Computed values

According to r2SCAN with spin–orbit coupling + Boltzmann transport with a constant mean free path, InPtY in P-62m (after r2SCAN structural relaxation) (remark: not checked against measurements) has a transverse orbital magnetoresistance Δρ/ρ at Bλ = 100 T nm (averaged over three axes) of 2.3 %, a transverse orbital magnetoresistance Δρ/ρ at Bλ = 1000 T nm (averaged over three axes) of 48 %, a longitudinal Lorentz-force magnetoresistance Δρ/ρ_0 (three-axis mean, B × mean free path = 100 T nm) of 1.1 % and a longitudinal Lorentz-force magnetoresistance Δρ/ρ_0 (three-axis mean, B × mean free path = 1000 T nm) of 17 %.
At the LAK level, interstitial O in a heterostructure of monoclinic HfO2(001) between TaC(001) electrodes (2.1 Å from the outermost atomic plane of the electrode at interface 2, 7.5×10¹³ cm⁻²) (remark: one site in one model) shows a Bader electrons gained by the electrode from the defect of -0.68 and a QTAIM atomic charge of O of -1.34 e.